DFT results

compound & space group & system & theory & remark & defect formation enthalpy ΔH$_f$ [eV] \\
\hline
TiBa$_2$Se$_4$ & No. 11 & neutral vacancy on the Se sublattice (site 2 of 3), 28-atom cell, from the pure elements & DFT (PBEsol) & - & 3.90 \\
V2MoGe6 & C222 & neutral V-on-Ge antisite (next to 5 Ge, 3 Mo and 2 V), 36-atom cell, from the pure elements & HSE06 hybrid DFT & doubtful: it includes the strain energy of another functional's geometry & 0.42 \\
Al$_4$Ga$_3$AuBa$_2$ & No. 115 & neutral Al-on-Ga antisite (5-fold site), 30-atom cell, from the pure elements & DFT-LDA & doubtful: it includes the strain energy of another functional's geometry & 0.38 \\
SnRuLa & No. 12 & neutral Ru self-interstitial, 36-atom cell, from the pure elements & r2SCAN meta-GGA & - & 1.98 \\
AlGa$_5$N$_3$P$_3$ & No. 8 & neutral H interstitial, 36-atom cell, from the pure elements & r2SCAN meta-GGA & - & 1.86 \\
ZnCu$_{11}$Y & No. 2 & neutral B interstitial, 26-atom cell, from the pure elements & SOGGA & doubtful: it includes the strain energy of another functional's geometry & 1.08 \\
GaCoMnTi & No. 216 & neutral Co-on-Ti antisite, 32-atom cell, from the pure elements & PET-OMat-S (machine-learned potential) & - & 1.05 \\
Sn$_3$GeSi$_2$N$_8$ & No. 160 & neutral Si-on-N antisite (next to 1 Ge), 28-atom cell, from the pure elements & optPBE-vdW & - & 6.42 \\